{"formula": "columbium", "xc": "HSE06 hybrid DFT", "N(E) within ~0.4 eV of E_F [states/eV per atom]": 1.223}